Cu [#225], kink in a densely packed, square-faceted step of type A on the (111) facet, unreconstructed, from the vicinal (15 13 23) surface with kinks 11.4 Å apart and terraces 8.3 Å wide | LDA on rescaled PBEsol geometries (remark: the same calculation in r2SCAN+rVV10 missed its lab check; not converged with the slab's thickness or the k-mesh) | average distance between independent, thermally generated kinks as estimated at 25 °C: 86 nm | average distance between independent, thermally generated kinks as estimated at 200 °C: 7.9 nm